When CuGa2Se3Br [Cm] is calculated with r2SCAN+rVV10, the volume is 24.1 Å³ per atom. When Al4 Cu7 Zn1 [P-1] is calculated with DFT-r2SCAN, the elastic constant (C24) is 0.4 GPa, the elastic constant (C25) is -2.7 GPa, the elastic constant (C26) is -39.4 GPa, the elastic constant (C34) is -0.9 GPa, the elastic constant (C35) is 3.1 GPa and the elastic constant (C36) is 42.2 GPa. When Se (elemental selenium) [P3_221] is calculated with r2SCAN+rVV10, the mean Bader basin volume (Se) is 28.2 Å³. When La6SnBi5 [C2/m] is calculated with r2SCAN+rVV10, the volume is 36.1 Å³ per atom.